DFT results

TASK run on WSnF5 (space group C2/c), (100) surface, 8.4 Å film finished: calculated band gap E_g = 0.00 eV
LDA run on cubic GaMn4Hf (space group F-43m) finished: electronic density of states near the Fermi level (within about 0.4 eV) = 1.363 states/eV per atom, spin polarisation near the Fermi level = 9.89 %, largest on-site spin moment = 0.206 μB
rVV10 run on trigonal CoMn2O6 (space group P-31m), 2D sheet, thickness 1 layer finished: cleavage energy = 0.56 J m⁻²
HSE06 run on Pd2CuSn (space group P4/mmm), neutral Cu-on-Sn antisite, 32-atom cell (remark: doubtful: the average over energy may be far from the value at the Fermi level itself, and can even change the other way) finished: electronic density of states near the Fermi level (within about 0.4 eV) = 0.251 states/eV per atom
r2SCAN run on monoclinic ordered Ba0.25Ca0.75Al2 (space group Cm) finished: lattice parameter a = 9.939 angstrom, unit cell dimension b = 5.728 angstrom, unit-cell parameter c = 9.993 angstrom
SCAN+rVV10 run on orthorhombic Bi3Sr2 (space group Pnna) finished: electronic density of states near the Fermi level (within about 0.4 eV) = 0.350 states/eV per atom
MACE-MPA-0 (machine-learned potential) run on cubic Cu4TiMg (space group F-43m), point defect Hf_Ti, sublattice concentration 1/4 finished: ΔE_sub = -0.50 eV
r2SCAN run on alpha-TeVO4 (space group P21/c), point defect Ta_V, sublattice concentration 1/8 finished: net magnetic moment of the simulation cell (spin only) = 8 μB, largest on-site spin moment = 1.564 μB
optB88-vdW run on GeBiSbTe4 (space group P21/m) (remark: doubtful: it includes the strain energy of another functional's geometry) finished: formation energy from the elements = -0.15 eV/atom
r2SCAN run on triclinic TiMgO3 (100) (space group P-1), 5.0 Å thin film finished: VBM depth below vacuum = 6.07 eV
vdW-DF3-opt2 run on trigonal NbTi5CN5 (space group P3m1), point defect V_N⁰ (site 5 of 5), relative to the pure elements, supercell of 48 atoms (remark: doubtful: it includes the strain energy of another functional's geometry) finished: formation enthalpy = 3.19 eV
PBEsol run on monoclinic ordered Ge0.7Si0.3 (space group Cm), point defect V_Ge⁰ (site 2 of 7), in the silicon-rich limit, using a cell of 30 atoms finished: formation enthalpy = 2.76 eV